Calculated properties

| Compound | Case | Functional | Remark | Dissociation energy D_0 [eV] |
|---|---|---|---|---|
| gas-phase dissociation TiCpCl⁺ → TiCl + Cp⁺ | - | ωB97M-V//ωB97X-D3(BJ) | not checked against measurements; unsure, as CCSD(T) disagrees | 6.11 |
| gas-phase dissociation SiCl2(OMe)⁻ → SiCl2⁻ + OCH3 | - | ωB97M-V//ωB97X-D3(BJ) | not checked against measurements | 4.45 |
| SnH2(SH)⁺ formation from gaseous SnH3(SH)⁺ by neutral loss of H | - | ωB97M-V//ωB97X-D3(BJ) | not checked against measurements | 1.12 |
| unimolecular decomposition of the isolated Hf(OH)2 cation to Hf(OH) + OH⁺ | - | ωB97M-V//ωB97X-D3(BJ) | not checked against measurements | 11.92 |
| gas-phase dissociation Sn(acac)⁻ → Sn⁻ + acac | acac: acetylacetonato | ωB97M-V//ωB97X-D3(BJ) | not checked against measurements; a ground state's spin is unsure | 2.84 |
| the gas-phase dissociation TiCp(NH2)⁺ → TiCp + NH2⁺ | - | ωB97M-V//ωB97X-D3(BJ) | not checked against measurements; a ground state's spin is unsure | 9.38 |
| the gas-phase dissociation PtF2⁺ → PtF + F⁺ | - | ωB97M-V//ωB97X-D3(BJ) | not checked against measurements | 10.42 |
| gas-phase dissociation AlEt2Cl⁻ → AlEtCl⁻ + C2H5 | - | ωB97M-V//ωB97X-D3(BJ) | not checked against measurements | 2.02 |